Formula, Symmetry, Functional, Elastic tensor component C44 [GPa], Poisson's ratio (Hill), Longitudinal sound velocity v_l (polycrystalline) [km s⁻¹], Isotropic aggregate V_S [km s⁻¹], θ_D from elastic constants [K]
Mg₂HgSeTe₂, I4̄m2, MACE-MPA-0 (machine-learned potential), 19.22, 0.326, 3.363, 1.708, 177.8